Simulation summary

At the band alignment in G0W0 (on r²SCAN's bands) level, hexagonal CdCl2CsNO3(11-20) surface in P6_3/mmc, no. 194 shows a G₀W₀ ionisation potential (IP) of 9.32 eV and an E_vac − E_CBM (G_0W_0) of 1.94 eV.
At the r²SCAN+rVV10 level, the (101) surface of Cu2ZnSnTeSe3 in P1 shows a γ_surf of 0.56 J m-2.
According to RPBE, tetragonal GdPd2Si2(1 1 2) surface in I4/mmm, no. 139 (slab: large) has a RPBE-calculated hydrogen adsorption energy ΔE_H* of -0.27 eV, a RPBE adsorption energy of CO of -0.729 eV and an energy of adsorption of H minus that of CO using the Hammer–Hansen–Nørskov revised PBE (RPBE) functional of 0.46 eV.
At the r²SCAN level, Co6Ni5 in P-1 shows a shear modulus of elasticity of 96 GPa and an E of 252 GPa.
At the r²SCAN level, rhombohedral AsLa2Sn(10-14) surface in R-3m, no. 166 (remark: on (10−14), next to La and Sn) shows an energy of dissociatively adsorbed H2 with adjacent fragments, using the r²SCAN functional of -0.74 eV.
According to r²SCAN+U, β-As2Ni2O7 has a net spin moment of 0.00 μ_B/atom.
At the r²SCAN level, the (221) surface of L12 ZrAl3 in Pm-3m shows a γ_surf of 1.40 J m-2.
According to r²SCAN+U+rVV10, monoclinic Lu2MnNiO6 in P2_1/c, no. 14 has a volume per atom of 10.4 Å3/atom.
According to HSE06, NaMgSb in P4/nmm has a computed band gap of 1.58 eV.
At the HSE06 level, monoclinic GaGeO3 in C2/c, no. 15 shows a net spin moment of 0.00 μ_B/atom.
At the r²SCAN+rVV10 level, monoclinic O5Pb2W in C2/m, no. 12 shows a net spin moment of 0.00 μ_B/atom.
According to r²SCAN, the (113) surface of Hf3CoGe3 in C2/m (no spin) has a work function φ of 4.45 eV.
At the HSE06 level, tetragonal Mg2O4Zr in P4_122, no. 91 shows a formation energy of -3.09 eV atom⁻¹.
According to r²SCAN+rVV10, tetragonal Ag7Ba8F8KTe8(1 1 4) surface in I-4m2, no. 119 has a γ_surf of 0.55 J m-2.
At the r²SCAN+rVV10 level, orthorhombic ordered GaSb0.25P0.75(1 2 4) surface in Amm2, no. 38 shows a γ_surf of 0.82 J m-2.
At the r²SCAN level, orthorhombic FeMo16Ni31 in Fmm2, no. 42 shows a computed band gap of 0.00 eV.
At the r²SCAN level, rhombohedral MoO6Sr3 in R-3, no. 148 shows a calculated density of 4.74 g/cm^3, an E_hull (compound itself excluded from the hull) of 27 meV atom⁻¹ and a cohesive energy Ec of 5.65 eV atom⁻¹.
According to r²SCAN, Fe2Zn3 in I4/mmm has an incompressibility of 124 GPa.
At the r²SCAN level, tetragonal GePt3(3 0 1) surface in I4/mcm, no. 140 shows a work function φ of 5.02 eV.
At the HSEsol level, La3CuGeSe7 in P63 shows a computed band gap of 2.13 eV. Experiment gives it a band gap of 2.0 eV (hexagonal, approximate value).
According to r²SCAN+rVV10, the (01-12) surface of Al2Hf5N3 in R-3m has a work function φ of 3.60 eV.
At the r²SCAN level, CuNb4Te2Se6 in C2/m shows a net spin moment of 0.00 μ_B/atom.
At the r²SCAN level, rhombohedral Fe4Ir13Nd2 in R3m, no. 160 shows a calculated density of 16.76 g/cm^3, an E_hull (compound itself excluded from the hull) of 80 meV atom⁻¹ and a total density of states (TDOS) at EF of 0.95 per eV per atom.
At the GGA-PBEsol level, WC-type NNb in P-6m2, no. 187 shows a net spin moment of 0.00 μ_B/atom.
At the r²SCAN level, tetragonal CuNaO(1 1 0) surface in I4/mmm, no. 139 shows a γ_surf of 0.39 J m-2.
According to r²SCAN+rVV10, orthorhombic BaIn2S2Te2 in Cccm, no. 66 has a shear modulus of elasticity of 16 GPa and an E of 40 GPa.
According to r²SCAN+D4, triclinic ordered GeSe0.75S0.25 in P-1, no. 2 has a net spin moment of 0.00 μ_B/atom.
According to r²SCAN, the (150) surface of Ba2CdAs2 in Cmc21 has a γ_surf of 0.61 J m-2.
At the r²SCAN level, orthorhombic Cu3Li2Pd3 in Pmmm, no. 47 shows an incompressibility of 125 GPa.
According to r²SCAN, orthorhombic Ni2Sc7Te2(0 1 0) surface in Imm2, no. 44 has a work function φ of 3.75 eV.
At the r²SCAN level, orthorhombic Al4GdMn(0 0 1) surface in Pmma, no. 51 shows a γ_surf of 1.13 J m-2.
At the r²SCAN+rVV10 level, orthorhombic GaY(0 1 0) surface in Cmcm, no. 63 shows a γ_surf of 1.00 J m-2.